formula  symmetry  system  functional  remark  result
InLi$_2$LaO$_4$  P-3m1  -  r²SCAN  -  volume 15.7 Å³ per atom
Hg$_2$Tl$_2$RbCsS$_4$  P2  -  r²SCAN  -  lattice constant a 7.425 Å; lattice constant b 5.777 Å; lattice constant c 8.196 Å; density 5.465 g/cm³; mean distance to the nearest neighbour 2.671 Å; β of the conventional cell 91.58 °
PtPdCo4  F-43m  -  GGA-PBEsol  -  elastic constant C44 96.45 GPa; highest zone-centre vibration of the computed cell 392.8 cm⁻¹; largest spin moment on one atom 1.851 μB; Poisson's ratio (Hill average) 0.339; longitudinal speed of sound in a polycrystal 5.255 km/s; transverse speed of sound in a polycrystal 2.596 km/s
Hf3VSi2  Cmmm  -  r²SCAN  -  highest zone-centre vibration of the computed cell 367.0 cm⁻¹
ZnTa₃B₈  P6/mmm, hexagonal  -  PET-OMat-S (machine-learned potential)  -  lowest optical phonon at the zone centre (negative if imaginary) -54.61 cm⁻¹
Rb3Sc3TeSe5  Cm  -  HSE  doubtful: it includes the strain energy of another functional's geometry  energy of mixing from RbScTe2 and RbScSe2 in the R-3m structure 10.21 meV/atom
BaPbNb2O6  Fm-3m  at 7.5 GPa  SOGGA  without LO-TO splitting  top optical phonon 784 cm⁻¹
ZnHfN2  I-42d  -  MACE-MPA-0+D3(BJ) (machine-learned potential)  -  energy of formation -1.01 eV per atom
Ba2Ga2Al2Se5S3  P1  -  r²SCAN  -  density 4.052 g/cm³; mean distance to the nearest neighbour 2.469 Å; lattice constant a 6.120 Å; lattice constant b 8.008 Å; lattice constant c 8.019 Å; mean distance from S to its 2 nearest neighbours 2.283 Å
Zn$_3$Mg$_2$STe$_4$  R3m  -  GGA-PBEsol  -  hole mass (harmonic mean over directions) 0.274 m_e
Ga$_3$InP$_3$As  Amm2  +1% uniaxial strain along [001]  DFT-LDA  -  calculated smallest direct gap 0.665 eV
SnCaSeO$_6$  P312  -  r²SCAN  -  volume 12.6 Å³ per atom